Simulation summary

Task: estimate the HISS result for V_S near the a-HfO₂/1L-WS₂ interface (at a depth of 1.5 Å in single-layer WS₂ from interface 1) (remark: one site in one model; one charge is only metastable; the same calculation in HSE06 missed its lab check).
Answer: ε(-1/-2) − E_VBM (monolayer WS₂) 2.26 eV